r²SCAN run on Cu3Au12Mn in P4/mmm, tetragonal, neutral antisite Au on the Cu sublattice (site 2 of 2), 32 atoms per supercell (remark: doubtful) finished: near-Fermi-level density of states (DOS, window half-width ≈ 0.4 eV) = 0.321 states/eV per atom
r2SCAN+SOC run on Sn2IrZr6 in P-62m, hexagonal, As dopant on a Sn site, substituted fraction x = 1/6 finished: near-Fermi-level density of states (DOS, window half-width ≈ 0.4 eV) = 0.891 states/eV per atom